Computed values

Pd$_{3}$Li$_{3}$Al$_{2}$ (Pmm2) was studied in DFT (r2SCAN) (remark: doubtful: it includes the strain energy of another functional's geometry), where its ΔE$_{f}$ equals -0.49 eV per atom.
Within DFT (r2SCAN), iron(III) telluride (P$\bar{3}$1c) is found to have a magnetization M of 0.59 Bohr magnetons per atom.